Simulation summary

BaSrO8 (P2/m) (2 + 2 superlattice) was studied in PBEsol (remark: doubtful: the cells may differ in a second way, such as a distortion that only some of them made, so their differences needn't come from the stated change), where its average nearest-neighbor distance around Sr (CN = 10) equals 2.632 Å and its average nearest-neighbor distance around Ba (CN = 10) equals 2.751 Å.